[DFT-HSE06] monoclinic zirconium(IV) oxide [#14], Ga_Zr–N_O center, charge +3, spin 1/2, on the O site with 3 Zr at a mean 2.09 Å, about C1 symmetry, nucleus: Zr with 7 O at 2.07 to 2.31 Å, 3.26 Å from the atom with the most spin (remark: the isotropic part is numerically unsure by about 3 MHz; the isotropic part lacks core polarization): zirconium-91 principal hyperfine coupling (smallest in magnitude) = -14.0 MHz, intermediate-magnitude principal value of the ⁹¹Zr hyperfine tensor = -14.4 MHz, ⁹¹Zr principal hyperfine coupling constant of largest magnitude = -23.9 MHz